rutile GeO₂ [P4₂/mnm], Li-for-Ge substitution (Li_Ge)
functional: DD-RSH-CAM
free-to-bound emission linewidth at room temperature (electron capture in charge state -2): 0.80 eV

cubic Sc₂O₃, Re-for-Sc substitution (Re_Sc), on the 8a site with 6 O neighbours at a mean 2.12 Å
functional: HSE06
free-to-bound emission linewidth at room temperature (electron capture in charge state +2): 0.71 eV

zircon (ZrSiO₄), N-for-O substitution (N_O)
functional: HSE06
remark: not checked against measurements
free-to-bound emission linewidth at room temperature (electron capture in charge state 0): 0.78 eV

rhombohedral LaAlO₃, Ru interstitial defect (Ruᵢ)
functional: HSE06
remark: a lower state may be missing; this method missed its lab check on levels
emission FWHM at room temperature for hole capture in charge state 0: 0.65 eV

cubic SrTiO₃, vanadium-for-Ti substitution
functional: DD-RSH-CAM
remark: a charge may not be stable; this method missed its lab check on levels
emission FWHM at room temperature for hole capture in charge state -1: 0.79 eV

InAl₃As₄ [P-43m], Li-for-In substitution (Li_In), an ordered alloy
functional: DD-RSH-CAM
remark: not converged with the cell's size; may be too deep
free-to-bound emission linewidth at room temperature (electron capture in charge state -1): 0.34 eV

zinc-blende AlP, Ag-for-Al substitution (Ag_Al)
functional: HSE06
free-to-bound emission linewidth at room temperature (electron capture in charge state -1): 0.26 eV

Ge₄SeS₃ [P-1], Rh-for-Ge substitution (Rh_Ge), an ordered alloy, on the 2i site with 2 S + 1 Se neighbours at a mean 2.48 Å
functional: HSE06
remark: a lower state may be missing
emission FWHM at room temperature for hole capture in charge state -1: 0.35 eV